First-principles data

Si(111), with one H on each top Si atom, etch step (*Si)3SiH + H2O(g) + H2O(g) → (*Si)3Si(OH) + H2(g) + H2O(g) (H2O replacing H, with a second H2O as the proton's relay), 1.15 nm² cell by r2SCAN+rVV10 (remark: not checked against measurements) -> co-adsorption energy of both molecules before reaction (negative if bound) -0.49 eV, ΔE (separated reactants → separated products) -0.61 eV, energy of reaction from the isolated reactants to the adsorbed products, without desorption -0.91 eV, total desorption energy of both gaseous products 0.31 eV
amorphous SiO2 with 4.1 Si-CH3 per nm², etch step (*O)3Si(CH3) + HF(g) + NH3(g) → (*O)2SiF(CH3) + *OH + NH3(g) (HF breaking the Si-O back bond, with NH3 as the proton's relay), at the Si that starts bonded to O at 1.62, O at 1.64, O at 1.67 and C at 1.85 Å, whose 1.62 Å bond breaks, 1.45 nm² cell by HSE06-D3(BJ)//r2SCAN+rVV10 (remark: not checked against measurements; one patch of a glass that a learned potential made; one site of one small amorphous model) -> co-adsorption energy of the two reactant molecules (negative if bound) -1.07 eV, energy of the separated products relative to the separated reactants for the best site found -2.07 eV
a-Si$_3$N$_4$ surface at coverages of 4.3 nm⁻² for NH$_2$ and 4.3 nm⁻² for NH, etch step (*N)2SiF2 + HF(g) + H2O(g) → (*N)SiF3 + *NH + H2O(g) (HF breaking the Si-N back bond, with H2O as the proton's relay; once the site has reacted with 1 HF), central Si with r(Si–F) = 1.59, 1.61 Å and r(Si–N) = 1.73, 1.75 Å before reaction, scissile bond 1.73 Å, A$_{cell}$ = 1.16 nm² by HSE06-D3(BJ)//r2SCAN+rVV10 with a CCSD(T) cluster correction (remark: not checked against measurements; one patch of a glass that a learned potential made; one site of one small amorphous model; the surface is metastable, as it has a lower form) -> co-adsorption energy of the two reactant molecules (negative if bound) -0.96 eV
H-Ge(100) surface (2×1, 1 H on each dimer atom), etch step (*Ge)2(*GeH)GeF + HF(g) + H2O(g) → (*Ge)2GeF2 + *GeH2 + H2O(g) (HF breaking the Ge-Ge dimer bond, with H2O as the proton's relay), simulation box with 1.28 nm² in-plane area by HSE06-D3(BJ)//r2SCAN+rVV10 (remark: not checked against measurements) -> co-adsorption energy of the two reactant molecules (negative if bound) -0.86 eV, ΔE$_{rxn}$ with reactants and products at infinite separation -0.50 eV, ΔE$_{rxn}$ from isolated reactants to adsorbed products (before desorption) -0.80 eV, desorption energy of the gas-phase product 0.30 eV
amorphous Al$_2$O$_3$ surface with 7.2 OH nm⁻², etch step *Al + *OH + HF(g) + HF(g) → *Al-F + HF(g) + H2O(g) (HF turning OH into H2O, with a second HF as the proton's relay), periodic surface cell, 1.11 nm² in area by ωB97M-V//r2SCAN+rVV10 (remark: not checked against measurements; one patch of a glass that a learned potential made; other bonds change too; the surface is metastable, as it has a lower form) -> co-adsorption energy of both molecules before reaction (negative if bound) -1.50 eV